Simulation summary

According to DD-PBE0, Cl on O's site in amorphous InGaZnO4 of low density (5.24 g/cm³) (at an O site originally bonded to Ga at 1.86 Å, Ga at 1.90 Å, Zn at 2.03 Å, Zn at 2.27 Å) (remark: a learned potential made the glass; not checked against measurements; one site in one model; it settled at another place or with other bonds; includes a lasting rearrangement of the glass) has a Fermi level, counted upwards from the conduction band minimum, at which the ion takes two electrons and parts into a neutral O vacancy and a distant ion (charge +1) of 0.05 eV.

At the HSE06 level, chlorine substituting for oxygen in amorphous gallium zinc oxide with Ga:Zn = 1:2 (first shell of the O site before the defect is introduced: Ga at 1.89 Å, Zn at 1.96, 2.01 and 2.02 Å) (remark: a learned potential made the glass; not checked against measurements; one site in one model) shows a Fermi level, counted upwards from the conduction band minimum, at which the ion takes two electrons and parts into a neutral O vacancy and a distant ion (charge +1) of 0.29 eV.

At the HISS level, fluorine substituting for oxygen in amorphous indium gallium oxide with In:Ga = 1:2 (at an O site originally bonded to Ga at 1.79 Å, Ga at 1.83 Å) (remark: a learned potential made the glass; not checked against measurements; one site in one model; a lower form exists) shows a Fermi level, counted upwards from the conduction band minimum, at which the ion takes two electrons and parts into a neutral O vacancy and a distant ion (charge +1) of -0.46 eV.

According to DD-PBE0, Cl on O's site in amorphous In-Zn oxide (In:Zn = 1:5) (at an O site originally bonded to Zn at 1.96 Å, Zn at 1.98 Å, Zn at 2.00 Å, In at 2.23 Å) (remark: a learned potential made the glass; not checked against measurements; one site in one model) has a Fermi level, counted upwards from the conduction band minimum, at which the ion takes two electrons and parts into a neutral O vacancy and a distant ion (charge +1) of 0.49 eV.

At the HSE06 (relaxed in HSE06) level, Cl_O in amorphous In-Ga-Zn-O (In:Ga:Zn = 1:4:1) (former O site (originally 2 × Zn at 1.96/1.98 Å, 1 × Ga at 2.02 Å, 1 × In at 2.17 Å)) (remark: a learned potential made the glass; not checked against measurements; one site in one model) shows a Fermi level, counted upwards from the conduction band minimum, at which the ion takes two electrons and parts into a neutral O vacancy and a distant ion (charge +1) of 0.35 eV.

According to r2SCAN, F on O's site in amorphous In-Ga-Zn oxide (In:Ga:Zn = 2:1:2) (at an O site originally bonded to Zn at 1.88 Å, Ga at 2.07 Å, In at 2.16 Å, In at 2.34 Å) (remark: a learned potential made the glass; not checked against measurements; one site in one model) has a Fermi level, counted upwards from the conduction band minimum, at which the ion takes two electrons and parts into a neutral O vacancy and a distant ion (charge +1) of 1.07 eV.

According to r2SCAN, F on O's site in amorphous In-Ga oxide (In:Ga = 1:5) (at an O site originally bonded to Ga at 1.84 Å, Ga at 1.90 Å, Ga at 1.98 Å) (remark: a learned potential made the glass; not checked against measurements; one site in one model) has a Fermi level, counted upwards from the conduction band minimum, at which the ion takes two electrons and parts into a neutral O vacancy and a distant ion (charge +1) of 0.63 eV.

According to DD-PBE0, Cl on O's site in amorphous Ga-Zn oxide (Ga:Zn = 2:1) (at an O site originally bonded to Ga at 1.86 Å, Ga at 1.92 Å, Ga at 2.02 Å) (remark: a learned potential made the glass; not checked against measurements; one site in one model) has a Fermi level, counted upwards from the conduction band minimum, at which the ion takes two electrons and parts into a neutral O vacancy and a distant ion (charge +1) of 0.17 eV.